{"formula": "cubic-phase TaN (100) surface, bare before adsorption, with 15.6 × 10¹⁴ O atoms/cm² adsorbed", "case": "removal of one surface atom as Ta(g), 0.77 nm² surface cell", "xc": "rev-vdW-DF2//r²SCAN+rVV10", "remark": "not checked against measurements; a rebuilt layer, which a real surface needn't reach; an upper bound; r2SCAN+rVV10's magnetism here may be an artefact; the slab may be too thin; the starting surface has a lower form", "energy of removal at the most favourable site found, using surface ligands where any are needed [eV]": 14.20}
{"formula": "reaction of adsorbed cyclo[C(CH2CH)CHCHCHCH] with adsorbed O to adsorbed cyclo[C(CH2C)CHCHCHCH] and OH on Ir(100)", "xc": "harmonic transition-state theory on r²SCAN+rVV10//rev-vdW-DF2", "remark": "the same calculation in rev-vdW-DF2 missed its lab check on barriers", "log10 kb (s⁻¹ per site, unit coverages) at 300 °C": 7.3}
{"formula": "tetragonal germanium dioxide", "case": "chromium on the germanium site, charge +1, spin 1/2, about D2h symmetry, nucleus: Ge with 6 O at 1.86 to 1.92 Å, 3.44 Å from the atom with the most spin, mean of 4 alike", "xc": "DFT-HSE06", "remark": "the isotropic part lacks core polarization", "germanium-73 hyperfine tensor eigenvalue closest to zero [MHz]": -2.04, "⁷³Ge principal hyperfine coupling constant of intermediate magnitude [MHz]": -2.05, "principal ⁷³Ge HFCC of greatest magnitude [MHz]": -2.42}
{"formula": "aqueous-phase rupture of the Hf–N linkage in Hf(OH)3-NHHf(OH)3, a molecular model of surface-oxidised hafnium nitride, by HF together with H3O⁺", "case": "3 extra explicit H2O, [preassociated etchant] = 1 M, via initial coordination of the entering group to the metal", "xc": "B3LYP-D4/C-PCM", "remark": "this method missed its lab check; the metal has fewer neighbors than in many solids, so may react far more easily than its film; the metal may hold too few waters; ωB97M-V's barriers on metals are below measured ones; forms with a further bridge, which can be much lower, were left out", "rise in G at 25 °C evaluated between the same two points as the ωB97M-V barrier [kJ/mol]": 71.8}
{"formula": "N on O's site near the interface of amorphous Al2O3 on amorphous InGaZnO4", "case": "1.8 Å into the amorphous InGaZnO4 from interface 2, at a site bonded to 2 In + 2 Zn", "xc": "DFT-HSE06", "remark": "one site in one model; this method missed its lab check", "isotropic hyperfine coupling constant A_iso of the 14N nucleus with the most spin density, charge state 0 [MHz]": 27.0}
{"formula": "amorphous indium gallium zinc oxide with an atomic ratio of In:Ga:Zn = 4:1:1", "case": "O atom (bonded to 3 In; 3.03 Å from the defect) at an O vacancy (charge 0; the missing O was bonded to 4 In; nearest metals In at 1.9 Å, In at 2.2 Å, In at 2.3 Å, In at 2.7 Å and In at 3.9 Å)", "xc": "DFT-r2SCAN", "remark": "such values missed their lab check; a learned potential made the glass", "¹⁷O C_Q [MHz]": 5.27, "EFG tensor asymmetry": 0.56}
{"formula": "amorphous Ga-Zn-O with Ga:Zn = 1:1", "case": "Ga atom (bonded to 5 O; 3.89 Å from the defect) at an O vacancy holding one H (charge -1; as H on metal; the missing O was bonded to 2 Ga and 1 Zn; nearest metals Zn at 1.7 Å, Ga at 1.9 Å, Zn at 2.5 Å, Zn at 3.0 Å and Ga at 3.1 Å)", "xc": "HSE06 on r²SCAN geometries", "remark": "such values missed their lab check; a learned potential made the glass; metals trap two of the electrons; includes a lasting rearrangement of the glass", "C_Q(⁷¹Ga) [MHz]": 21.0}
{"formula": "clean GaSb(110)", "case": "reaction GaCl3(g) → GaCl2* + Cl* (dissociative adsorption; GaCl2 goes to the Sb atom and Cl to the Ga atom) at two bonded surface atoms (bare Ga and bare Sb), 1.58 nm² cell", "xc": "transition-state theory on HSE06-D3(BJ)//r²SCAN+rVV10", "remark": "r2SCAN+rVV10 missed its lab check on barriers", "lg(k/s⁻¹), adsorbed state → TS, at 400 °C": 6.6, "lg(k/s⁻¹), adsorbed state → TS, at 550 °C": 7.7, "lg(k/s⁻¹), adsorbed state → TS, at 700 °C": 8.5}
{"formula": "Sc_i in amorphous Si2N2O", "case": "charge state q = +1, electron chemical potential at midgap, average over the cells' most stable sites", "xc": "HSE06 on r²SCAN geometries", "remark": "not checked against measurements; a learned potential made the glass; the guest binds to a flaw of the glass in some cells; the glass settled further in some cells", "solution energy relative to a free Sc atom [eV]": -5.66}
{"formula": "β-Ga2O3(010), hydroxylated, terminal OH 5.8 nm⁻², bridging OH 5.8 nm⁻²", "case": "reaction O-GaEt2* + O3 → O-GaEt(CH2CH2-OOOH)* (oxidant's insertion; following O-H* + GaEt3 → O-GaEt2* + C2H6; the grafted Ga is bonded to one O and one OH of the surface), 1.37 nm² surface cell", "xc": "rev-vdW-DF2//r²SCAN+rVV10", "remark": "not checked against measurements; a higher saddle may lie on the way; a lower path may exist; one determinant describes ozone poorly", "apparent activation energy (TS relative to the separated reactants) [eV]": -0.13, "reverse activation barrier Ea(rev) [eV]": 1.79}
{"formula": "near-interface Si dangling bond with two Si and one Ge back-bonds in the HfO2/SiO2/Si-strained Si0.5Ge0.5(001) stack", "case": "0.6 Å into the Si0.5Ge0.5 from interface 4, the lower (001) face of Si0.5Ge0.5 against SiO2, total charge +1, reaction: Si-H + H on an anion → bare Si + H2", "xc": "DFT-HSE06", "remark": "one path at one site in one model; the reactants have a lower arrangement; this method missed its lab check", "E(initial) − E(neutral DB) − E(H2, gas) − E(hole at Si0.5Ge0.5 VBM) [eV]": -0.26}
{"formula": "gas-phase dissociative ionization e⁻ + VCp(OH) → VCp⁺ + OH + 2 e⁻", "xc": "B2GP-PLYP-D3(BJ)//ωB97X-D3(BJ)", "remark": "not checked against measurements", "thermochemical threshold at 0 K [eV]": 11.06}